Calculated properties

Calculations on orthorhombic Ba3La (space group Pmm2, orthorhombic) (in the unit cell of Ba3Sr) with GGA-PBEsol (remark: doubtful) yield a mean Fermi velocity of 1.806 10⁵ m/s. With GGA-PBEsol, we obtain for cubic Ca3Sn (space group Pm-3m, cubic) (remark: doubtful) a mean Fermi velocity of 1.908 10⁵ m/s.